Computed values

initially adsorbate-free TiN(100) slab with O added at an areal density of 5.6 nm⁻², recoil ejection of TiO2 from the surface, outward kick normal to the surface on all of TiO2 including shared ligands, 2 Ti-N and 2 O-Ti bonds to the surface, Ti 1.04 Å below the highest atom, A = 0.71 nm², T = 0 K; r²SCAN; mean length of its Ti-N bonds to the surface (before the kick): 1.92 Å; mean length of its O-Ti bonds to the surface (before the kick): 1.82 Å; mean Ti-O bond length within the group (before the kick): 1.82 Å; total Bader charge of the group (before the kick): -0.15 e; Bader charge of the kicked Ti (before the kick): 2.03 e; mean Bader charge of the N bonded to it (before the kick): -1.58 e